First-principles data

formula  symmetry  system  theory  remark  result
CoSi₂ (cobalt disilicide)  Fm3̄m, no. 225  Fᵢ center, another low-energy site, F next to 2 Si, host Co displaced off lattice sites, 1.07 Å from the nearest ideal Co site  r2SCAN  not checked against measurements  relative energy above the r2SCAN lowest-energy site, where F has 2 Si nearest neighbors and host Co atoms are relaxed off their lattice sites, no ZPE 0.08 eV
4H-silicon carbide  -  Cl(C)-Si(C) pair, 4H polytype, charge +2, spin 1/2, on the hexagonal site of C and the quasi-cubic site of C, about Cs symmetry, nucleus: Si with 4 C at 1.88 to 1.89 Å and 1 Si at 2.64 Å, 2.64 Å from the atom with the most spin, mean of 2 alike  r²SCAN on HSE06 geometries  -  local spin population from Voronoi analysis 0.044 electrons
Ga3AlP4  P-43m  Zr on Al's site, an ordered alloy  DD-RSH-CAM  -  distance between Zr and its nearest neighbor P in the +1 charge state 2.51 angstrom; off-centre displacement of the Zr atom at charge +1 0.02 angstrom; distance between Zr and its nearest neighbor P in the 0 charge state 2.51 angstrom; off-centre displacement of the Zr atom at charge 0 0.02 angstrom; distance between Zr and its nearest neighbor P in the -1 charge state 2.51 angstrom; off-centre displacement of the Zr atom at charge -1 0.02 angstrom
amorphous indium gallium zinc oxide with an atomic ratio of In:Ga:Zn = 2:1:3  -  O atom (neighbours Zn at 2.10 Å (which has 5 O), In at 2.19 Å (5 O), In at 2.21 Å (5 O), In at 2.48 Å (6 O), In at 2.53 Å (6 O)), undefected host, quenched structure no. 7, broadening width 1 eV, energies corrected to reproduce the experimental peak in ZnO  r²SCAN with half a core hole  not checked against measurements; a learned potential made the glass  O K-edge absorption cross section at the 1st of 2 peaks 1.11 Mb; X-ray absorption cross-section σ at the 2nd of 2 O K-edge peaks 0.89 Mb
a regular Al-O bond near the interface of Al2O3 on cation-terminated In0.5Ga0.5As(001)  -  1.3 Å into the amorphous Al2O3 from interface 1, the upper cation-terminated (001) face of In0.5Ga0.5As against Al2O3, total charge 0, reaction: among the atoms of Al-O + HCl, a step that breaks In-Cl, O-Al, Al-O and O-H and forms As-In, O-H, Al-O and Al-Cl  HSE06  one path at one site in one model; an end point may not be fully relaxed; not checked against measurements  ΔE_rxn 1.54 eV
yttrium aluminum nitride YAl₃N₄  Cm, no. 8  Re(Al) center, chemically ordered alloy, 2a site, 4 N neighbors, mean bond length 1.96 Å  HSE06  a charge may not be stable  ZPL position for hole capture by a center of charge +1 2.23 eV; lattice relaxation energy for hole capture by the +1 charge state 1.13 eV; mean phonon energy of the q → q + 1 hole-capture transition with q = +1 54 meV; lower limit on the Huang–Rhys factor for hole capture by a center of charge +1 21.0; classical energy barrier for hole capture by multiphonon emission at charge +1 0.27 eV; emission peak energy for radiative hole capture in charge state +1 1.10 eV
diamond cubic Si  Fd-3m  Ge on Si's site next to Se on Si's site, charge +1, spin 1/2, about C3v symmetry, nucleus: Si with 4 Si at 2.35 to 2.36 Å, 9.96 Å from the atom with the most spin, mean of 3 alike  HSE06  probably depends on the cell's size  local spin population from Voronoi analysis 0.005 electrons; s contribution to the site's PAW-sphere spin magnetisation 0.001 electrons; integrated p spin density inside the atomic PAW sphere 0.001 electrons
Si0.5Ge0.5(100)-(2×1), with one H on each dimer atom  -  etch step (*Si)2(*SiH)GeF + HF(g) → (*Si)2GeF2 + *SiH2 (HF breaking the Ge-Si dimer bond), at a site where one Ge atom starts bonded to F at 1.76, Si at 2.40, Si at 2.41, Si at 2.45 Å, 1.22 nm² cell  RPBE//r²SCAN+rVV10  not checked against measurements; one random arrangement of the alloy  adsorption energy before reaction (negative if bound) -0.20 eV
Pt(MeCp)Me3 adsorbed on hydroxylated bixbyite In2O3(111), with 3.4 bridging OH per nm²  -  adsorbed as the whole molecule, 0.56 per square nanometre  ωB97M-V//r²SCAN+rVV10  not checked against measurements  E_slab+ads − E_slab − E_ads,free -1.04 eV
α-cristobalite SiO₂(101) with a single-silanol density of 4.9 nm⁻²  -  band of the rock of CH2 bonded to two C (the lower in wavenumber of 2 such; one mode per cell) at the reacting site after the step Ru(chd)(CO)3 → Ru(chd)(CO)2* + CO (chd = 1,3-cyclohexadiene), cell area 1.6 nm²  r²SCAN+rVV10  such values missed their lab check in r2SCAN+rVV10; the product may have lower forms  harmonic wavenumber 816 cm^-1; harmonic frequency with H replaced by D 627 cm^-1
second transition state of OH⁻-induced Ge-Si bond cleavage, with N(CH₃)₄⁺ present, in the SiGe cluster model GeH₃-SiH₃ in aqueous solution  -  3 further explicit waters, etchant at 1 mol/L, its parts already together, direct path with no adduct; at this point: H transfer  ωB97M-V/SMD//B3LYP-D4  -  central Ge atomic charge (IAO) 0.78 e; IAO charge on the leaving Si 0.00 e
slab of GaN with Si₃N₄-covered polar faces  -  N atom (bonded to 1 H at 1.01 Å and 2 Si at 1.68 to 1.72 Å; 1.5 Å from the defect's centre; 4.8 Å into the amorphous Si3N4 from the interface at the Ga face (0001) of GaN) at an N vacancy (charge +3; 3.7 Å into the amorphous Si3N4 from the interface at the Ga face (0001) of GaN) in a stack  r²SCAN ΔSCF on HSE06 geometries  atoms' shifts narrowly missed their lab check; one small model of the interface; includes a wider rearrangement of the stack; a bond of the stack has broken; a lower structure may be missing; includes this model's interface dipole  N 1s core-level shift (CLS) from the mean binding energy inside the GaN in the absence of the defect 1.86 eV
wurtzite gallium nitride  -  Ca(Ga)-Ca(Ga) pair, charge -1, spin 1/2, about Cs symmetry, nucleus: Ca with 5 N at 2.20 to 2.93 Å, part of the defect, 2.29 Å from the atom with the most spin  HSE06  the isotropic part lacks core polarization  ⁴³Ca Fermi-contact hyperfine constant -0.44 MHz; anisotropic ⁴³Ca hyperfine constant b (A∥ = a + 2b) -2.00 MHz
monoclinic hafnium oxide  -  Mg(Hf)-Mg(Hf) pair, charge -2, atom: Mg with 7 O at 2.02 to 2.33 Å, part of the defect  r2SCAN  -  ground-state Bader charge of Mg 1.71 e
a shorted capacitor of wurtzite Al0.67Sc0.33N (0001) between Ti-ended TiN(111) electrodes  -  8 cation planes thick, ordered alloy with zigzag chains of the rarer cation, rock-salt TiN strained to fit the film, abrupt single-domain model, with Al in place of all the outermost cations at its top interface, polarized away from the top interface  LDA on r²SCAN+rVV10 geometries  the same calculation in HSE06 missed its lab check; the electrode is strained by up to 5.6%  conduction-band offset from the electrode Fermi level (P away from the interface) 0.46 eV; EC − EF at the interface that the polarisation points towards 1.49 eV; hole SBH at the interface on the tail side of the polarization vector 2.50 eV; depth of the valence-band maximum below the electrode Fermi level (P toward the interface) 1.48 eV
amorphous gallium zinc oxide with an atomic Ga:Zn ratio of 1:1  -  O atom (bonded to 2 Ga and 1 Zn; 3.39 Å from the defect) at interstitial H (charge +1; as a hydroxyl; nearest metals Ga at 2.4 Å, Zn at 2.4 Å, Ga at 3.0 Å, Zn at 3.1 Å and Zn at 3.5 Å)  LAK on r²SCAN geometries  such values missed their lab check; a learned potential made the glass  C_Q (e²qQ/h) of ¹⁷O -4.05 MHz
hydroxylated h-La₂O₃(0001) (10.0 OH nm⁻²)  -  band of the O-H stretch of OH bonded to two La (one mode per cell) at the reacting site after the step O-H* + HfCl4 → O-HfCl3* + HCl, cell area 1.2 nm²  PBEsol  one of several forms of this termination; the product may have lower forms  mean bond distance of the stretching bonds 0.971 angstrom
aqueous cleavage of the Si-O bond of Si(C(CH3)3)(OH)2-OSiH3 (a cluster model of a low-k film or a silane's monolayer) by acid hydrolysis with H3O⁺  -  3 extra explicit H2O, [etchant] = 1 M, associative pathway  LC-ωPBE-D3(BJ)/SMD//B3LYP-D4  this method missed its lab check; the change with temperature is unreliable; probably too high, as the hydronium must stay beside the bond  log10 of the per-bond transition state theory rate in s⁻¹ at 80 °C in 1 M etchant -4.6; log10 of the per-bond transition state theory rate in s⁻¹ at 160 °C in 1 M etchant -3.3
amorphous indium gallium zinc oxide with an atomic ratio of In:Ga:Zn = 3:2:1  -  O atom (bonded to 3 In and 1 Zn; 3.91 Å from the defect) at an O vacancy holding one H (charge +1; as H on metal; the missing O was bonded to 1 In, 1 Ga and 2 Zn; nearest metals Ga at 1.9 Å, Zn at 2.3 Å, In at 2.5 Å, Zn at 2.6 Å and Ga at 3.2 Å)  HSE06 on r²SCAN geometries  such values missed their lab check; a learned potential made the glass; includes a lasting rearrangement of the glass  C_Q (e²qQ/h) of ¹⁷O -3.72 MHz
the gas-phase abstraction Nb(N(CH3)2)5 + H → Nb(CH3NCH2)(N(CH3)2)4 + H2  -  -  transition-state theory with Eckart tunneling on PBE0-D3(BJ)//ωB97X-D3(BJ)  not checked against measurements  log10 of the high-pressure-limit rate constant (cm³ molecule⁻¹ s⁻¹) at 100 °C -10.3; log10 of the high-pressure-limit rate constant (cm³ molecule⁻¹ s⁻¹) at 200 °C -10.3; log10 of the high-pressure-limit rate constant (cm³ molecule⁻¹ s⁻¹) at 300 °C -10.3; log10 of the high-pressure-limit rate constant (cm³ molecule⁻¹ s⁻¹) at 400 °C -10.2
perfect-lattice fcc Cu  -  0 K tensile loading normal to (320), laterally clamped and unsheared, slip excluded by the minimal cell, tension-positive convention  RPBE  -  normal stress σ at a strain of 18% 15.1 GPa; normal stress σ at a strain of 21% 15.8 GPa; normal stress σ at a strain of 24% 16.3 GPa; normal stress σ at a strain of 27% 16.5 GPa; normal stress σ at a strain of 30% 16.7 GPa; normal stress σ at a strain of 33% 16.7 GPa
bilayer of BiTeBr (Br-Bi-Te from the bottom) on BiTeBr (Te-Bi-Br from the bottom) in AbC BcA stacking  -  site order: bottom to top, uppercase = anion  r²SCAN+rVV10  not checked against measurements  interlayer sliding energy measured from the AbC AbC registry -1.38 meV per unit cell; vertical separation between the closest atomic planes of neighboring layers 2.986 angstrom; rigid-layer shear mode frequency 12.0 cm^-1; interlayer breathing mode of rigid layers 21.8 cm^-1
amorphous In-Zn oxide (In:Zn = 1:2)  -  O atom (bonded to 1 In and 3 Zn; 3.37 Å from the defect) at an O vacancy holding two H (charge 0; as two H on metals; the missing O was bonded to 2 In and 2 Zn; nearest metals In at 2.1 Å, Zn at 2.2 Å, Zn at 2.4 Å, In at 2.8 Å and Zn at 3.0 Å)  r2SCAN  not checked against measurements; a learned potential made the glass; includes a lasting rearrangement of the glass; with the core hole its sign may differ  initial-state O 1s core-level binding energy shift relative to the O average in the defect-free film -0.08 eV; defect-induced initial-state shift in the O 1s binding energy of the same atom 0.17 eV
amorphous indium gallium zinc oxide with an atomic ratio of In:Ga:Zn = 4:1:1  -  O atom (of a hydroxyl; neighbours Ga at 2.12 Å (which has 5 O), In at 2.19 Å (6 O), In at 2.29 Å (6 O); H at 0.986 Å; 0.99 Å from the defect) at interstitial H (charge +1; as a hydroxyl; nearest metals Ga at 2.7 Å, Ga at 2.7 Å, In at 2.8 Å, In at 2.8 Å and In at 3.0 Å)  LAK ΔSCF on r²SCAN geometries  a learned potential made the glass; without the cell's charged background, about 0.2 eV higher per unit of positive charge  O 1s core-level binding energy shift relative to the O average in the defect-free film 1.22 eV
amorphous indium gallium zinc oxide with an atomic ratio of In:Ga:Zn = 3:1:2  -  Zn atom (bonded to 4 O; 3.64 Å from the defect) at an O vacancy (charge +2; the missing O was bonded to 2 In, 1 Ga and 1 Zn; nearest metals In at 2.0 Å, Ga at 2.1 Å, In at 2.6 Å, Zn at 2.8 Å and Zn at 3.2 Å)  HSE06 on r²SCAN geometries  such values missed their lab check; a learned potential made the glass; includes a lasting rearrangement of the glass; the sign means little, as η is near 1  zinc-67 quadrupolar coupling C_Q -28.0 MHz
ordered Ga₀.₂₅Al₀.₇₅P  P4̄3m, no. 215  Kᵢ center, chemically ordered alloy, growth conditions giving the lowest formation energy, Δμ(K) = -0.66 eV with respect to elemental K  r²SCAN with HSE06 band edges + a hydrogenic model with r²SCAN's band mass  a lower state may be missing; not checked against measurements  E_f(q = 0, EF = E_VBM) 5.09 eV
Ir(PF3)4 adsorbed on Ir(111) precovered with 3.7 N per nm²  -  1.61 nm² cell  rev-vdW-DF2  an adsorbed state may be short-lived  net atoms-in-molecules (AIM) charge of the adsorbate 0.24 e; Δφ on adsorption -0.51 eV; highest harmonic wavenumber of the adsorbate 906 cm^-1
N_O near the SiO₂/Al₀.₂₅Ga₀.₇₅N polar-face interfaces  -  1.3 Å inside a-SiO₂, from interface 1, the metal face (0001) of Al₀.₂₅Ga₀.₇₅N against SiO₂, site with 1 Ga + 2 Si neighbours  HISS  one site in one model; the same calculation in HSE06 missed its lab check  Et − Ev (+1/0), Al₀.₂₅Ga₀.₇₅N 0.47 eV; Et − Ev (0/-1), Al₀.₂₅Ga₀.₇₅N 2.11 eV
gas-phase reaction TiCpCl3 → TiCl3 + Cp  -  -  a collision-limit estimate on CCSD(T)//PBE0-D3(BJ)  not checked against measurements  common logarithm of an upper bound on the high-pressure-limit rate constant in s⁻¹ at 200 °C -16.5; common logarithm of an upper bound on the high-pressure-limit rate constant in s⁻¹ at 300 °C -10.2; common logarithm of an upper bound on the high-pressure-limit rate constant in s⁻¹ at 400 °C -5.8
clean (11̄02) face of α-phase Al₂O₃  -  etch step CH3Cl(g) → CH3 (on 1 O) + Cl (on 1 Al) (CH3Cl breaking its C-Cl bond), 1.22 nm² surface cell  r²SCAN+rVV10  not checked against measurements  E(TS) − E(adsorbed reactants) 1.56 eV; energy of the transition state with respect to the infinitely separated reactants 0.75 eV; backward barrier 1.95 eV
dissociation of adsorbed MoO₂I₂ into adsorbed MoO₂I and I on Mo(111)  -  -  RPBE//rev-vdW-DF2  a bond is so stretched that an adsorbate may be little more than its pieces; it probably has a faster way to split  forward barrier Ea,fwd, referenced to the adsorbed reactant 0.50 eV
O-doped BAs (F-43m, 3.12% of As sites substituted, 1.1×10²¹ cm⁻³)  -  periodically repeated neutral impurities of C2v symmetry, r2SCAN lattice of the pure host, spin-orbit coupling not included  TASK on r²SCAN geometries  not checked against measurements; another form is close in energy, and other methods may prefer it  O-projected weight of the conduction-band edge 1.3 %; CBM exchange splitting ΔEex (minority − majority) -0.307 eV